Simulation summary

3C-silicon carbide (F-43m), Mg incorporated on the C sublattice (MgC), neutral, Mg relaxed off-center, resembling a vacancy-interstitial pair by PBEsol (partly with r2SCAN force constants) + T-matrix and Boltzmann transport (remark: the same calculation in r2SCAN missed its lab check; may not be converged in the phonon mesh; from a small supercell, whose images affect the defect strongly) => number density of defects degrading the 300 K lattice thermal conductivity by 10% 1.4e+18 cm⁻³, number density of defects degrading the 300 K lattice thermal conductivity by 50% 2.7e+19 cm⁻³
B4 zinc oxide, Cr incorporated on the Zn sublattice (CrZn), charge state +1, 3 unpaired electrons, free-carrier scattering neglected, directionally averaged by HSE06 (partly with r2SCAN force constants) + T-matrix and Boltzmann transport (remark: the same calculation in r2SCAN missed its lab check on dopants that give free carriers; the defect's scattering is probably a little low; leaves out scattering by the defect's spin or reorientation) => number density of defects degrading the 300 K lattice thermal conductivity by 10% 2e+19 cm⁻³, number density of defects degrading the 300 K lattice thermal conductivity by 50% 3e+20 cm⁻³